NiCu3Al [I4mm] by AM05 (remark: doubtful: it includes the strain energy of another functional's geometry) → E_f -0.10 eV/atom
Na2BeGeO4 [No. 82] by DFT (LDA) (remark: doubtful: it includes the strain energy of another functional's geometry) → E_f -2.30 eV/atom